Q: What does transition-state theory on optB88-vdW//r2SCAN+rVV10 give for the reaction O-H* + MoO2Br2 → O-MoOBr2(OH)* on beta-Si3N4 (0001) with 6.0 OH and 6.0 NH groups per nm² (surface cell area 1.50 nm², p = 10 Pa) (remark: r2SCAN+rVV10 missed its lab check on sticking probabilities; a lower path may exist; the product can fall back, so it assumes a further step that takes 1 s; the slab has a lower form; with estimated vibrations)?
A: The log10 of the net rate per site in s⁻¹ at 150 °C, ignoring competing reactions is -6.5, the log10 of the net rate per site in s⁻¹ at 250 °C, ignoring competing reactions is -7.7, the log10 of the net rate per site in s⁻¹ at 350 °C, ignoring competing reactions is -8.6 and the log10 of the net rate per site in s⁻¹ at 450 °C, ignoring competing reactions is -9.3.

Task: estimate the transition-state theory on optB88-vdW//r2SCAN+rVV10 result for the reaction O-H* + Hf(MeCp)2Me(OMe) → O-Hf(MeCp)2(OMe)* + CH4 (Hf(MeCp)2Me(OMe) = methoxo(methyl)bis(methylcyclopentadienyl)hafnium) at a full inhibitor layer of acetic acid (bound by AcOH + OH* → C2H3O2* + H2O; 3.4 per nm²) on amorphous SiO2 surface with an OH density of 4.1 nm⁻² (surface cell area 1.45 nm², p = 10 Pa) (remark: not checked against measurements; a spectator ligand has slipped on or left its metal; one patch of a glass that a learned potential made; the slab has a lower form; with estimated vibrations).
Answer: log10 of the net rate per site in s⁻¹ at 150 °C, ignoring competing reactions -10.6, log10 of the net rate per site in s⁻¹ at 250 °C, ignoring competing reactions -9.2 and log10 of the net rate per site in s⁻¹ at 350 °C, ignoring competing reactions -8.3

Task: estimate the transition-state theory on r2SCAN+rVV10 result for the reaction HfCp(NMe2)3 → Hf(C5H5)(NMe2)2* + NMe2* (HfCp(NMe2)3 = (cyclopentadienyl)tris(dimethylamido)hafnium) at a full inhibitor layer of hexanethiol (bound by HexSH → C6H13S* + ½ H2; 6.1 per nm²) on bare Cu(111) (1.48 nm² cell, gas at 10 Pa) (remark: not checked against measurements; a surface atom is drawn up, over an unknown barrier; from a constrained structure, not a true saddle; its electronic state is in doubt; the final products' energy is unknown; with estimated vibrations).
Answer: log10 of the net rate per site in s⁻¹ at 150 °C, ignoring competing reactions -51.4, log10 of the net rate per site in s⁻¹ at 250 °C, ignoring competing reactions -42.6 and log10 of the net rate per site in s⁻¹ at 350 °C, ignoring competing reactions -36.6

Q: What does transition-state theory on r2SCAN+rVV10 give for the reaction Mo(CO)6 → Mo(CO)5* + CO at a full inhibitor layer of butylphosphonic acid (bound by BuPO3H2 + OH* → PC4H10O3* + H2O; 5.4 per nm²), less one molecule per cell, on amorphous Al2O3 surface with an OH density of 7.2 nm⁻² (surface cell area 1.11 nm², p = 10 Pa) (remark: not checked against measurements; from a constrained structure, not a true saddle; one patch of a glass that a learned potential made; the final products' energy is unknown; the reference layer relaxed to a lower form; the slab has a lower form; with estimated vibrations)?
A: The log10 of the net rate per site in s⁻¹ at 150 °C, ignoring competing reactions is -51.2, the log10 of the net rate per site in s⁻¹ at 250 °C, ignoring competing reactions is -41.5 and the log10 of the net rate per site in s⁻¹ at 350 °C, ignoring competing reactions is -34.8.

Task: estimate the transition-state theory on r2SCAN+rVV10 result for the reaction [C6H6N]* + Ru(PhEt)(Et-chd) → [C6H6N]Ru(PhEt)* + Et-chd (Ru(PhEt)(Et-chd) = (1-ethyl-1,4-cyclohexadiene)(ethylbenzene)ruthenium) at a full inhibitor layer of aniline (bound by aniline → C6H6N* + ½ H2; 1.9 per nm²), less one molecule per cell, on clean Ru(0001) surface (surface cell area 1.57 nm², p = 10 Pa) (remark: not checked against measurements; a spectator ligand has slipped on or left its metal; from a constrained structure, not a true saddle; with estimated vibrations).
Answer: log10 of the net rate per site in s⁻¹ at 150 °C, ignoring competing reactions -29.5, log10 of the net rate per site in s⁻¹ at 250 °C, ignoring competing reactions -21.4 and log10 of the net rate per site in s⁻¹ at 350 °C, ignoring competing reactions -15.9

Task: estimate the transition-state theory on rev-vdW-DF2//r2SCAN+rVV10 result for the reaction [C2H5O]* + Hf(NMe2)4 → NMe2* + [C2H5O]Hf(NMe2)3 (Hf(NMe2)4 = tetrakis(dimethylamido)hafnium) at a full inhibitor layer of ethanol (bound by EtOH + OH* → C2H5O* + H2O; 5.9 per nm²) on amorphous HfO2 surface with an OH density of 6.7 nm⁻² (surface cell area 1.19 nm², p = 10 Pa) (remark: not checked against measurements; from a constrained structure, not a true saddle; one patch of a glass that a learned potential made; with estimated vibrations).
Answer: log10 of the net rate per site in s⁻¹ at 150 °C, ignoring competing reactions -32.5, log10 of the net rate per site in s⁻¹ at 250 °C, ignoring competing reactions -27.8 and log10 of the net rate per site in s⁻¹ at 350 °C, ignoring competing reactions -24.6

Task: estimate the transition-state theory on optB88-vdW//r2SCAN+rVV10 result for the reaction GaCl3 → Ga* + Cl* + Cl* + Cl* (in which further bonds part too) on clean Mo(110) surface (surface cell area 1.12 nm², p = 10 Pa) (remark: r2SCAN+rVV10 missed its lab check on sticking probabilities; a lower, reacted state exists; an upper limit; no saddle was found; other bonds change too).
Answer: log10 of the net rate per site in s⁻¹ at 150 °C, ignoring competing reactions 4.3, log10 of the net rate per site in s⁻¹ at 250 °C, ignoring competing reactions 4.2, log10 of the net rate per site in s⁻¹ at 350 °C, ignoring competing reactions 4.2 and log10 of the net rate per site in s⁻¹ at 450 °C, ignoring competing reactions 4.2